At the DFT (r2SCAN) level, Mn2VAl [Fm-3m] shows a mean Bader charge (Mn) of -0.48 e, a mean Bader charge (V) of 0.55 e and a mean Bader charge (Al) of 0.42 e. At the DFT (r2SCAN) level, AgGa2Al2 [R-3m] shows an energy of formation of 0.1 eV per atom.